Simulation summary

Crystal, Symmetry, Functional, Theoretical E_g^dir [eV]
Sn₅V₃O₁₂F, "P6₃/m, hexagonal", DFT-HSE06, 3.31